Relaxed structures from a DFT study of Se on N's site at the threading edge (a-type) dislocation in GaN (P63mc)

They can include metastable forms and reference structures, such as a clean host or a free molecule. Learned potentials proposed many of the starting structures, and made any amorphous part.

The defect in the dipole's cell (Ga340N339Se, charge -1), relaxed in r2SCAN:
680
Lattice="27.1075 0 -0.0001 1.6682 27.6389 -0.0003 0 0 10.3674" pbc="T T T"
Ga 19.452 0.162 0.01
Ga 22.81 0.186 0.003
Ga 16.069 0.31 0.009
Ga 26.227 0.374 0.007
Ga 12.665 0.53 0.008
Ga 2.528 0.56 0.007
Ga 5.92 0.711 0.006
Ga 9.277 0.703 0.007
Ga 17.824 2.938 0.004
Ga 21.134 2.891 0.004
Ga 24.458 2.951 0.002
Ga 0.728 3.108 0.004
Ga 14.469 3.089 0.004
Ga 4.146 3.305 0.004
Ga 11.062 3.304 0.004
Ga 7.607 3.474 0.005
Ga 19.522 5.636 -0.001
Ga 22.77 5.633 -0.001
Ga 27.398 8.535 -0.001
Ga 14.947 8.567 -0.001
Ga 3.322 8.743 0
Ga 4.555 17.344 0.001
Ga 7.633 17.41 0.002
Ga 10.712 17.371 0.001
Ga 2.948 20.06 0.002
Ga 12.31 20.106 0.002
Ga 6.064 20.157 0.004
Ga 9.194 20.172 0.004
Ga 28.26 22.717 0.002
Ga 14.06 22.797 0
Ga 4.387 22.854 0.004
Ga 7.616 22.917 0.004
Ga 10.838 22.898 0.004
Ga 22.795 24.991 0
Ga 26.301 25.274 0.01
Ga 15.916 25.402 0.009
Ga 2.594 25.467 0.006
Ga 5.943 25.603 0.005
Ga 9.253 25.643 0.005
Ga 12.562 25.574 0.005
N 21.228 19.402 1.792
N 18.031 8.44 1.947
N 21.158 8.384 1.946
N 24.293 8.418 1.946
N 27.404 8.543 1.946
N 14.939 8.579 1.947
N 3.33 8.762 1.94
N 11.923 8.796 1.938
N 6.152 9.167 1.892
N 9.108 9.188 1.89
N 19.637 11.192 1.933
N 22.702 11.172 1.932
N 16.601 11.325 1.937
N 25.754 11.27 1.935
N 1.648 11.485 1.938
N 13.611 11.537 1.938
N 4.579 11.793 1.925
N 10.681 11.823 1.924
N 7.628 11.929 1.92
N 21.176 13.936 1.912
N 24.208 13.988 1.918
N 18.159 14.057 1.921
N 27.191 14.212 1.932
N 15.184 14.289 1.934
N 3.05 14.48 1.934
N 12.214 14.522 1.935
N 6.091 14.636 1.934
N 9.171 14.649 1.934
N 19.686 16.747 1.894
N 22.696 16.668 1.883
N 25.648 16.925 1.918
N 16.74 17.032 1.923
N 1.51 17.195 1.935
N 13.756 17.254 1.937
N 4.55 17.358 1.94
N 7.632 17.42 1.942
N 10.714 17.385 1.941
N 24.06 19.609 1.892
N 18.351 19.741 1.895
N 26.999 19.903 1.931
N 15.373 19.98 1.938
N 2.952 20.069 1.944
N 12.304 20.116 1.946
N 6.064 20.161 1.948
N 9.192 20.177 1.949
N 19.455 0.158 1.982
N 22.829 0.191 1.973
N 16.056 0.303 1.974
N 26.231 0.343 1.97
N 2.528 0.528 1.97
N 12.663 0.501 1.973
N 5.92 0.69 1.975
N 9.276 0.684 1.976
N 17.821 2.923 1.97
N 21.136 2.879 1.969
N 24.463 2.935 1.967
N 0.731 3.078 1.968
N 14.464 3.069 1.969
N 4.147 3.272 1.972
N 11.06 3.273 1.974
N 7.606 3.465 1.986
N 19.519 5.628 1.96
N 22.772 5.624 1.959
N 16.257 5.711 1.962
N 26.049 5.7 1.961
N 2.27 5.858 1.966
N 12.945 5.876 1.966
N 5.689 6.129 1.977
N 9.535 6.152 1.977
N 24.984 22.512 1.954
N 17.317 22.61 1.955
N 28.252 22.709 1.955
N 4.385 22.844 1.957
N 14.06 22.793 1.956
N 7.615 22.909 1.958
N 10.837 22.892 1.958
N 22.846 25.077 1.987
N 19.334 25.169 1.979
N 26.31 25.249 1.974
N 2.598 25.439 1.966
N 15.915 25.375 1.973
N 5.943 25.583 1.966
N 9.252 25.627 1.967
N 12.56 25.555 1.968
Se 21.128 22.103 2.193
Ga 22.636 18.489 2.498
Ga 19.766 18.585 2.498
Ga 19.47 2.013 2.6
Ga 22.809 2.035 2.598
Ga 16.11 2.145 2.599
Ga 26.18 2.176 2.599
Ga 12.722 2.341 2.601
Ga 2.476 2.361 2.601
Ga 5.904 2.544 2.604
Ga 9.304 2.54 2.604
Ga 21.143 4.723 2.595
Ga 17.869 4.768 2.596
Ga 24.426 4.775 2.595
Ga 0.641 4.909 2.596
Ga 14.562 4.906 2.596
Ga 4.034 5.103 2.602
Ga 11.18 5.109 2.601
Ga 7.603 5.326 2.639
Ga 19.577 7.471 2.593
Ga 22.735 7.466 2.592
Ga 25.89 7.538 2.594
Ga 16.437 7.552 2.594
Ga 1.901 7.679 2.596
Ga 13.34 7.698 2.596
Ga 4.925 7.889 2.598
Ga 10.333 7.909 2.596
Ga 21.164 10.222 2.586
Ga 18.083 10.28 2.589
Ga 24.254 10.255 2.588
Ga 15.04 10.422 2.591
Ga 27.318 10.381 2.591
Ga 3.217 10.6 2.591
Ga 12.048 10.636 2.589
Ga 6.135 10.958 2.591
Ga 9.132 10.975 2.59
Ga 19.64 13.023 2.576
Ga 22.703 13.001 2.575
Ga 25.753 13.102 2.583
Ga 16.614 13.162 2.583
Ga 1.643 13.325 2.587
Ga 13.631 13.381 2.587
Ga 4.608 13.605 2.592
Ga 10.663 13.632 2.592
Ga 7.634 13.726 2.592
Ga 21.174 15.757 2.55
Ga 24.222 15.808 2.565
Ga 18.154 15.887 2.566
Ga 27.202 16.049 2.581
Ga 15.19 16.131 2.582
Ga 3.07 16.307 2.59
Ga 12.204 16.349 2.591
Ga 6.104 16.453 2.593
Ga 9.166 16.466 2.593
Ga 25.603 18.748 2.575
Ga 16.805 18.862 2.575
Ga 1.464 19.029 2.588
Ga 13.804 19.088 2.589
Ga 4.528 19.185 2.593
Ga 7.631 19.246 2.594
Ga 10.735 19.213 2.593
Ga 18.733 21.463 2.614
Ga 26.7 21.713 2.587
Ga 15.617 21.8 2.579
Ga 2.801 21.893 2.59
Ga 12.421 21.944 2.591
Ga 6.015 21.99 2.592
Ga 9.221 22.007 2.593
Ga 24.645 24.314 2.604
Ga 17.56 24.431 2.598
Ga 28.06 24.524 2.595
Ga 14.192 24.621 2.594
Ga 4.303 24.672 2.594
Ga 7.606 24.743 2.595
Ga 10.889 24.726 2.595
Ga 22.829 26.936 2.599
Ga 19.381 27.025 2.591
Ga 26.234 27.079 2.601
Ga 15.985 27.212 2.6
Ga 2.533 27.266 2.599
Ga 5.921 27.421 2.598
Ga 12.603 27.397 2.598
Ga 9.263 27.471 2.598
Ga 7.636 8.447 2.72
Ga 23.643 21.303 2.665
Ga 21.06 24.392 2.661
N 22.709 18.431 4.428
N 19.713 18.565 4.442
N 16.445 7.547 4.539
N 19.58 7.469 4.54
N 22.734 7.465 4.54
N 25.884 7.535 4.539
N 1.885 7.669 4.535
N 13.36 7.687 4.535
N 4.894 7.864 4.526
N 10.371 7.882 4.524
N 7.64 8.154 4.513
N 21.163 10.21 4.529
N 24.259 10.242 4.53
N 18.077 10.265 4.53
N 15.034 10.403 4.532
N 27.327 10.362 4.531
N 3.23 10.578 4.529
N 12.04 10.615 4.529
N 6.152 10.913 4.508
N 9.119 10.933 4.506
N 19.63 13.003 4.515
N 22.708 12.982 4.514
N 16.599 13.143 4.523
N 25.772 13.079 4.521
N 1.666 13.298 4.527
N 13.615 13.358 4.529
N 4.628 13.579 4.523
N 10.648 13.608 4.523
N 7.637 13.704 4.519
N 21.17 15.729 4.487
N 24.249 15.778 4.498
N 18.135 15.869 4.503
N 27.229 16.019 4.52
N 15.177 16.112 4.525
N 3.09 16.285 4.529
N 12.191 16.328 4.53
N 6.113 16.436 4.53
N 9.162 16.45 4.53
N 25.628 18.717 4.504
N 16.814 18.866 4.517
N 1.477 19.01 4.531
N 13.803 19.072 4.535
N 4.536 19.175 4.537
N 7.633 19.238 4.539
N 10.733 19.202 4.539
N 23.575 21.337 4.537
N 26.702 21.718 4.543
N 15.623 21.804 4.539
N 2.805 21.898 4.547
N 12.421 21.945 4.548
N 6.017 21.994 4.548
N 9.221 22.01 4.548
N 19.47 2.037 4.565
N 22.807 2.052 4.564
N 16.107 2.182 4.561
N 26.181 2.207 4.56
N 2.477 2.395 4.563
N 12.719 2.375 4.565
N 5.906 2.568 4.573
N 9.301 2.563 4.573
N 21.144 4.737 4.554
N 17.872 4.784 4.554
N 24.424 4.79 4.553
N 0.636 4.932 4.554
N 14.566 4.928 4.555
N 4.03 5.13 4.564
N 11.183 5.135 4.564
N 7.606 5.335 4.597
N 18.822 21.581 4.552
N 20.981 24.329 4.63
N 24.63 24.344 4.572
N 17.545 24.471 4.565
N 14.188 24.641 4.559
N 28.056 24.552 4.56
N 4.303 24.694 4.557
N 10.887 24.741 4.557
N 7.606 24.759 4.556
N 22.805 26.932 4.578
N 19.376 27.075 4.562
N 26.23 27.113 4.566
N 2.534 27.301 4.561
N 15.979 27.252 4.565
N 5.923 27.448 4.563
N 12.599 27.423 4.565
N 9.263 27.492 4.564
Ga 24.04 19.605 5.13
Ga 19.451 0.183 5.194
Ga 22.816 0.201 5.196
Ga 16.05 0.346 5.197
Ga 26.226 0.373 5.192
Ga 12.66 0.534 5.192
Ga 2.527 0.559 5.191
Ga 5.919 0.71 5.19
Ga 9.276 0.703 5.191
Ga 17.821 2.946 5.189
Ga 21.136 2.898 5.188
Ga 24.46 2.955 5.188
Ga 0.728 3.107 5.188
Ga 14.463 3.1 5.189
Ga 4.146 3.305 5.188
Ga 11.06 3.306 5.188
Ga 7.606 3.474 5.189
Ga 19.522 5.638 5.183
Ga 22.771 5.635 5.183
Ga 16.262 5.723 5.182
Ga 26.043 5.713 5.182
Ga 2.262 5.872 5.178
Ga 12.953 5.889 5.177
Ga 5.69 6.156 5.175
Ga 9.531 6.182 5.173
Ga 18.034 8.437 5.182
Ga 21.158 8.385 5.181
Ga 24.291 8.416 5.181
Ga 27.399 8.534 5.184
Ga 14.946 8.569 5.183
Ga 3.323 8.743 5.184
Ga 11.934 8.777 5.183
Ga 6.186 9.112 5.164
Ga 9.081 9.134 5.162
Ga 19.635 11.187 5.176
Ga 22.703 11.167 5.176
Ga 16.597 11.315 5.179
Ga 25.76 11.26 5.18
Ga 1.657 11.466 5.18
Ga 13.606 11.519 5.18
Ga 4.6 11.767 5.178
Ga 10.665 11.796 5.178
Ga 7.631 11.906 5.177
Ga 21.174 13.934 5.165
Ga 24.214 13.979 5.172
Ga 18.156 14.054 5.172
Ga 27.205 14.193 5.175
Ga 15.177 14.273 5.176
Ga 3.068 14.459 5.18
Ga 12.201 14.501 5.181
Ga 6.099 14.62 5.182
Ga 9.167 14.633 5.182
Ga 22.7 16.661 5.15
Ga 19.692 16.751 5.15
Ga 25.656 16.906 5.165
Ga 16.744 17.025 5.171
Ga 1.519 17.174 5.179
Ga 13.753 17.234 5.182
Ga 4.556 17.345 5.184
Ga 7.634 17.41 5.185
Ga 10.712 17.371 5.185
Ga 18.407 19.741 5.18
Ga 26.983 19.885 5.176
Ga 15.392 19.964 5.184
Ga 2.946 20.06 5.185
Ga 12.313 20.105 5.187
Ga 6.063 20.157 5.187
Ga 9.195 20.172 5.188
Ga 20.42 22.548 5.247
Ga 24.939 22.485 5.157
Ga 17.282 22.634 5.2
Ga 28.238 22.713 5.177
Ga 14.065 22.797 5.187
Ga 4.38 22.853 5.186
Ga 7.615 22.916 5.187
Ga 10.84 22.897 5.187
Ga 22.823 25.053 5.227
Ga 19.281 25.256 5.234
Ga 26.296 25.27 5.195
Ga 15.904 25.411 5.195
Ga 2.591 25.464 5.19
Ga 5.942 25.602 5.189
Ga 9.252 25.642 5.189
Ga 12.56 25.574 5.19
Ga 21.256 19.23 5.253
N 21.249 19.514 7.038
N 24.088 19.564 7.048
N 19.52 5.628 7.144
N 22.771 5.623 7.143
N 16.257 5.713 7.146
N 26.046 5.698 7.145
N 2.269 5.857 7.149
N 18.032 8.443 7.131
N 21.158 8.386 7.13
N 24.292 8.418 7.13
N 27.403 8.542 7.131
N 14.94 8.582 7.131
N 3.33 8.761 7.123
N 11.923 8.798 7.122
N 6.152 9.167 7.076
N 9.108 9.189 7.073
N 19.638 11.197 7.117
N 22.701 11.176 7.116
N 16.604 11.332 7.121
N 25.752 11.273 7.12
N 1.648 11.482 7.121
N 13.613 11.54 7.122
N 4.579 11.793 7.108
N 10.682 11.823 7.108
N 7.629 11.929 7.104
N 21.176 13.948 7.096
N 24.204 13.996 7.104
N 18.166 14.075 7.107
N 27.193 14.207 7.114
N 15.188 14.295 7.117
N 3.051 14.479 7.118
N 12.215 14.523 7.118
N 6.091 14.635 7.117
N 9.172 14.648 7.118
N 22.691 16.695 7.068
N 19.7 16.79 7.073
N 25.653 16.91 7.099
N 16.749 17.049 7.109
N 1.511 17.192 7.119
N 13.759 17.254 7.121
N 4.551 17.357 7.124
N 7.633 17.42 7.126
N 10.716 17.384 7.125
N 18.368 19.788 7.089
N 27.006 19.899 7.118
N 15.372 19.985 7.121
N 2.957 20.069 7.127
N 12.305 20.115 7.13
N 6.066 20.161 7.131
N 9.193 20.176 7.132
N 20.442 22.474 7.09
N 25.027 22.515 7.109
N 17.259 22.63 7.135
N 28.269 22.712 7.131
N 4.39 22.845 7.138
N 14.049 22.794 7.139
N 7.615 22.909 7.141
N 10.833 22.892 7.141
N 2.599 25.439 7.149
N 5.943 25.583 7.149
N 19.449 0.151 7.163
N 22.808 0.163 7.164
N 16.05 0.317 7.162
N 26.227 0.339 7.154
N 2.527 0.528 7.153
N 12.658 0.508 7.157
N 5.919 0.691 7.158
N 9.274 0.685 7.159
N 17.822 2.923 7.154
N 21.134 2.876 7.152
N 24.457 2.927 7.153
N 0.729 3.076 7.152
N 14.461 3.074 7.154
N 4.147 3.272 7.156
N 11.058 3.276 7.157
N 7.605 3.466 7.17
N 12.944 5.879 7.15
N 5.689 6.129 7.161
N 9.534 6.154 7.161
N 22.809 24.992 7.186
N 19.27 25.216 7.183
N 26.307 25.241 7.158
N 15.893 25.391 7.155
N 9.25 25.628 7.151
N 12.554 25.558 7.151
Ga 21.172 15.771 7.742
Ga 22.652 18.509 7.732
Ga 19.761 18.634 7.733
Ga 18.834 21.585 7.724
Ga 19.471 2.006 7.783
Ga 22.799 2.018 7.783
Ga 16.108 2.151 7.786
Ga 26.177 2.172 7.783
Ga 12.72 2.345 7.786
Ga 2.475 2.361 7.785
Ga 5.904 2.545 7.788
Ga 9.303 2.541 7.788
Ga 21.143 4.721 7.779
Ga 17.87 4.767 7.779
Ga 24.422 4.769 7.779
Ga 0.639 4.908 7.78
Ga 14.561 4.909 7.78
Ga 4.033 5.103 7.786
Ga 11.179 5.111 7.785
Ga 7.603 5.327 7.823
Ga 19.578 7.471 7.777
Ga 22.735 7.465 7.776
Ga 25.889 7.537 7.778
Ga 16.438 7.553 7.778
Ga 1.901 7.678 7.78
Ga 13.34 7.701 7.78
Ga 4.925 7.889 7.781
Ga 10.334 7.91 7.78
Ga 21.164 10.224 7.771
Ga 18.084 10.283 7.773
Ga 24.253 10.257 7.772
Ga 15.043 10.425 7.775
Ga 27.316 10.381 7.775
Ga 3.217 10.599 7.774
Ga 12.049 10.637 7.773
Ga 6.135 10.957 7.774
Ga 9.133 10.975 7.773
Ga 19.642 13.03 7.762
Ga 22.7 13.006 7.761
Ga 25.75 13.105 7.768
Ga 16.62 13.172 7.768
Ga 1.643 13.321 7.771
Ga 13.635 13.384 7.771
Ga 4.608 13.604 7.775
Ga 10.664 13.633 7.775
Ga 7.635 13.726 7.776
Ga 24.215 15.817 7.758
Ga 18.168 15.911 7.757
Ga 27.207 16.039 7.767
Ga 15.199 16.14 7.767
Ga 3.072 16.306 7.774
Ga 12.207 16.349 7.775
Ga 6.105 16.452 7.777
Ga 9.167 16.465 7.777
Ga 25.628 18.721 7.765
Ga 16.822 18.892 7.763
Ga 1.474 19.026 7.773
Ga 13.808 19.089 7.774
Ga 4.532 19.184 7.777
Ga 7.632 19.246 7.778
Ga 10.735 19.212 7.777
Ga 26.742 21.715 7.774
Ga 15.614 21.806 7.775
Ga 2.812 21.893 7.773
Ga 12.417 21.944 7.775
Ga 6.018 21.99 7.776
Ga 9.22 22.007 7.776
Ga 20.955 24.178 7.765
Ga 24.641 24.296 7.793
Ga 17.532 24.438 7.784
Ga 28.062 24.525 7.779
Ga 14.184 24.622 7.778
Ga 4.304 24.673 7.778
Ga 7.605 24.743 7.778
Ga 10.886 24.726 7.779
Ga 22.792 26.878 7.789
Ga 19.377 27.029 7.804
Ga 26.227 27.071 7.784
Ga 15.98 27.22 7.785
Ga 2.532 27.266 7.782
Ga 5.921 27.422 7.781
Ga 12.601 27.399 7.782
Ga 9.263 27.472 7.782
Ga 7.637 8.447 7.904
Ga 23.843 21.234 7.855
N 22.666 18.487 9.632
N 19.719 18.569 9.639
N 19.469 2.022 9.75
N 22.802 2.042 9.746
N 16.115 2.159 9.749
N 26.18 2.207 9.743
N 2.477 2.396 9.747
N 12.721 2.371 9.75
N 21.144 4.732 9.738
N 17.872 4.778 9.738
N 24.422 4.787 9.737
N 0.635 4.932 9.738
N 14.57 4.921 9.74
N 4.03 5.131 9.748
N 11.185 5.133 9.748
N 16.446 7.545 9.723
N 19.58 7.467 9.724
N 22.734 7.464 9.724
N 25.883 7.535 9.722
N 1.884 7.67 9.719
N 13.361 7.684 9.719
N 4.893 7.864 9.71
N 10.371 7.881 9.708
N 7.64 8.154 9.697
N 21.164 10.21 9.712
N 24.258 10.243 9.714
N 18.079 10.265 9.714
N 15.035 10.402 9.716
N 27.325 10.365 9.715
N 3.229 10.578 9.713
N 12.04 10.613 9.713
N 6.152 10.913 9.691
N 9.119 10.932 9.69
N 19.633 13.005 9.699
N 22.706 12.985 9.698
N 16.602 13.144 9.707
N 25.765 13.087 9.705
N 1.664 13.298 9.711
N 13.615 13.357 9.712
N 4.627 13.578 9.707
N 10.648 13.607 9.707
N 7.636 13.703 9.703
N 21.168 15.738 9.67
N 24.224 15.8 9.687
N 18.149 15.876 9.689
N 27.224 16.019 9.705
N 15.178 16.109 9.708
N 3.088 16.284 9.712
N 12.191 16.327 9.714
N 6.113 16.436 9.714
N 9.162 16.449 9.714
N 25.626 18.716 9.694
N 16.798 18.858 9.7
N 1.48 19.009 9.715
N 13.796 19.071 9.719
N 4.537 19.174 9.721
N 7.633 19.238 9.723
N 10.73 19.201 9.722
N 23.703 21.343 9.673
N 18.753 21.573 9.681
N 26.74 21.724 9.73
N 15.602 21.806 9.737
N 2.818 21.898 9.73
N 12.413 21.946 9.732
N 6.02 21.994 9.732
N 9.22 22.01 9.732
N 21.018 24.11 9.734
N 14.188 24.643 9.744
N 28.063 24.554 9.743
N 4.305 24.695 9.741
N 10.887 24.742 9.741
N 7.607 24.76 9.74
N 26.232 27.113 9.747
N 2.536 27.303 9.745
N 5.924 27.449 9.747
N 12.6 27.423 9.749
N 9.263 27.493 9.748
N 5.906 2.568 9.757
N 9.302 2.563 9.757
N 7.606 5.335 9.781
N 24.645 24.34 9.757
N 17.544 24.46 9.755
N 22.794 26.897 9.76
N 19.4 27.007 9.77
N 15.982 27.245 9.751
Ga 20.773 22.026 9.958
Ga 6.186 9.112 10.348
Ga 9.081 9.133 10.345
Ga 21.174 13.946 10.347
Ga 22.668 16.724 10.332
Ga 19.711 16.796 10.334
Ga 16.75 17.023 10.348
Ga 21.235 19.612 10.29
Ga 24.031 19.603 10.338
Ga 18.402 19.76 10.313
Ga 17.309 22.614 10.348
Ga 16.264 5.72 10.365
Ga 26.042 5.712 10.365
Ga 2.261 5.872 10.362
Ga 12.955 5.885 10.361
Ga 5.69 6.156 10.358
Ga 9.533 6.181 10.357
Ga 18.035 8.436 10.365
Ga 21.158 8.385 10.364
Ga 24.29 8.417 10.365
Ga 11.935 8.774 10.366
Ga 19.636 11.19 10.359
Ga 22.702 11.171 10.359
Ga 16.599 11.316 10.362
Ga 25.757 11.265 10.362
Ga 1.656 11.466 10.364
Ga 13.606 11.518 10.363
Ga 4.6 11.766 10.361
Ga 10.665 11.795 10.361
Ga 7.63 11.905 10.36
Ga 24.205 13.996 10.353
Ga 18.16 14.062 10.352
Ga 27.203 14.193 10.36
Ga 15.178 14.272 10.358
Ga 3.066 14.459 10.364
Ga 12.202 14.5 10.364
Ga 6.099 14.62 10.366
Ga 9.167 14.633 10.366
Ga 25.648 16.907 10.352
Ga 1.516 17.174 10.362
Ga 13.755 17.233 10.364
Ga 26.985 19.886 10.359
Ga 15.387 19.965 10.363
Ga 24.992 22.501 10.364
Ga 19.355 25.111 10.366
